First-principles data

Formula, System, Theory, Shortest aluminum-copper distance [Å], Bader-analysis charge state of the aluminum solute (negative = electrons gained) [e], Normal expansion relative to the clean grain boundary [Å]
Al at the Σ11 (113)[1-10] symmetric tilt grain boundary in fcc Cu, "substitutional at Cu site, 4.72 solute atoms/nm²", r2SCAN meta-GGA, 2.53, 1.60, 0.09